First-principles data

rigid-ion Morse (force field) gives TiSi2O6 (space group C2) ((100) plane strained biaxially by +1%, remaining dimensions unchanged) a ΔE vs. the undeformed cell of 0.524 meV per atom and a mean biaxial stress (tension positive) of 0.565 GPa.

DFT-PBEsol predicts that BaAg2SnS4 (space group I222) (-0.5% biaxial strain in the (001) plane) has a ΔE vs. the undeformed cell of 0.362 meV per atom and a mean biaxial stress (tension positive) of -0.429 GPa.

SevenNet-0 (machine-learned potential) gives ordered Sn0.25Si0.25Ge0.5 (space group Pm) ((100) plane strained biaxially by +1.5%, remaining dimensions unchanged) a ΔE vs. the undeformed cell of 3.833 meV per atom and a mean biaxial stress (tension positive) of 1.556 GPa.

GFN1-xTB (tight binding) predicts that ordered Sn0.75Si0.25 (space group P3m1) (biaxial ε∥ = -1%, (0001) plane) has a ΔE vs. the undeformed cell of 1.399 meV per atom and a mean biaxial stress (tension positive) of -0.438 GPa.

DFT-r2SCAN predicts that TiPtSi (space group Pnma) (biaxial ε∥ = -4.5%, (001) plane) has a ΔE vs. the undeformed cell of 71.27 meV per atom and a mean biaxial stress (tension positive) of -18.28 GPa.

PBE+D3(BJ) predicts that trigonal Se (space group P3221) (biaxial ε∥ = -2%, (0001) plane) has a ΔE vs. the undeformed cell of 2.242 meV per atom and a mean biaxial stress (tension positive) of -0.714 GPa.

PET-OMat-S (machine-learned potential) predicts that ordered Sr0.5Ca0.5Mg2 (space group P63mc) ((0001) plane strained biaxially by -4.5%, remaining dimensions unchanged) has a ΔE vs. the undeformed cell of 28.31 meV per atom and a mean biaxial stress (tension positive) of -3.869 GPa.

CHGNet 0.3.0 (machine-learned potential) gives Ba2FeTaO6 (space group P4/mmm) (uniaxial strain ∥ [110]: -4.5%) (remark: not the ground state) a ΔE vs. the undeformed cell of 16.78 meV per atom and a uniaxial stress (tension positive) of -8.614 GPa.

DFT-PBEsol gives ordered Hf0.6Zr0.4N (space group C2/m) (uniaxial strain ∥ [001]: -2.4%) (remark: doubtful: it includes the strain energy of another functional's geometry) a ΔE vs. the undeformed cell of 3.115 meV per atom.

DFT-r2SCAN gives ordered Zr0.5Ti0.5Sn (space group Pmn21) (biaxial ε∥ = -2.25%, (010) plane) a ΔE vs. the undeformed cell of 8.231 meV per atom and a mean biaxial stress (tension positive) of -2.669 GPa.

DFT-r2SCAN predicts that vacancy-ordered double perovskite Cs2TeCl6 (space group Fm-3m) (biaxial ε∥ = -2%, (001) plane) has a ΔE vs. the undeformed cell of 1.762 meV per atom and a mean biaxial stress (tension positive) of -0.459 GPa.

DFT-PBE predicts that ordered Cd0.875Zn0.125S0.5Te0.5 (space group R3m) (+3% strain along the [0001] axis, no transverse cell relaxation) has a ΔE vs. the undeformed cell of 6.803 meV per atom and a uniaxial stress (tension positive) of 2.409 GPa.

DFT-PBE predicts that Pb6SeS5 (space group C2/m) (biaxial ε∥ = -0.75%, (010) plane) has a ΔE vs. the undeformed cell of 1.012 meV per atom and a mean biaxial stress (tension positive) of -0.752 GPa.

EAM (force field) predicts that Co3Pd4Ni3 (space group Cm) (-0.8% uniaxial strain along [100]) has a ΔE vs. the undeformed cell of 0.213 meV per atom and a uniaxial stress (tension positive) of -0.660 GPa.

DFT-PBEsol gives Co2NiSi6 (space group P-3m1) (-1% biaxial strain in the (0001) plane) (remark: doubtful) a ΔE vs. the undeformed cell of 2.790 meV per atom.

MEAM (force field) gives bcc Fe (space group Im-3m) (biaxial ε∥ = +2%, (001) plane) a ΔE vs. the undeformed cell of 6.512 meV per atom and a mean biaxial stress (tension positive) of 4.415 GPa.

DFT-r2SCAN gives GeSi11 (space group Cm) (biaxial ε∥ = -1.6%, (001) plane) a ΔE vs. the undeformed cell of 6.628 meV per atom and a mean biaxial stress (tension positive) of -3.330 GPa.

DFT-PBEsol gives InN (biaxial ε∥ = -4.5%, (10-10) plane) a ΔE vs. the undeformed cell of 42.88 meV per atom and a mean biaxial stress (tension positive) of -9.852 GPa.

Tersoff (force field) predicts that ordered Ge0.2Si0.8 (space group R3m) (uniaxial strain ∥ [11-20]: -1.5%) has a ΔE vs. the undeformed cell of 2.029 meV per atom and a uniaxial stress (tension positive) of -2.097 GPa.

MACE-MPA-0+D3(BJ) (machine-learned potential) predicts that an ultrathin sheet of ordered WSe1.5Te0.5 (in-plane εxx = εyy = +1%) has a ΔE vs. the undeformed cell of 2.841 meV per atom and a mean normal membrane stress (tension positive) of 1.388 N/m.

DFT-PBEsol predicts that wurtzite AlP (space group P63mc) (+2.25% shear strain between [11-20] and [0001]) has a ΔE vs. the undeformed cell of 1.159 meV per atom and a shearing stress (τ) of 0.806 GPa.

DFT-PBEsol predicts that ordered CaCd3Si0.5Ge0.5 (space group P4mm) (uniaxial strain ∥ [001]: -2.4%) (remark: doubtful) has a ΔE vs. the undeformed cell of 2.841 meV per atom.

MACE-MPA-0 (machine-learned potential) predicts that SrIn2P2 (space group P63/mmc) (uniaxial strain ∥ [0001]: +3%) has a ΔE vs. the undeformed cell of 6.033 meV per atom and a uniaxial stress (tension positive) of 2.431 GPa.

GFN1-xTB (tight binding) predicts that alpha-Sn (biaxial ε∥ = -0.5%, (001) plane) has a ΔE vs. the undeformed cell of 0.312 meV per atom and a mean biaxial stress (tension positive) of -0.290 GPa.